Compound; System; Functional; Remark; Result
Si(100)-(2×1), with one Cl on each dimer atom; "etch step (*O)2(*SiCl)SiCl + HCl(g) → (*O)2SiCl2 + *SiHCl (HCl breaking the Si-Si dimer bond; O inserted in two of its back bonds), 1.18 nm² cell"; transition-state theory on ωB97M-V//r2SCAN+rVV10 with a CCSD(T) cluster correction; r2SCAN+rVV10 missed its lab check on barriers; "log10 of the rate of crossing the barrier in s⁻¹ (from the gas at 1 Torr, per free site, 25 °C) -29.8; log10 of the rate of crossing the barrier in s⁻¹ (from the gas at 1 Torr, per free site, 250 °C) -15.8; log10 of the rate of crossing the barrier in s⁻¹ (from the gas at 1 Torr, per free site, 600 °C) -8.2; log10 of the rate constant of crossing the barrier in s⁻¹ (from the adsorbed state, 25 °C) -22.9"
amorphous SiO2 with 4.1×10¹⁴ OH/cm²; reaction O-H* + BCl3 → O-BCl2* + HCl (first ligand exchange), cell cross-section 1.45 nm² parallel to the surface; transition-state theory on RPBE//r2SCAN+rVV10; "r2SCAN+rVV10 missed its lab check on barriers; one patch of a glass that a learned potential made"; "log10 of the rate of crossing the barrier in s⁻¹ (from the gas at 1 Torr, per free site, 300 °C) -2.6; log10 of the rate of crossing the barrier in s⁻¹ (from the gas at 1 Torr, per free site, 400 °C) -2.1"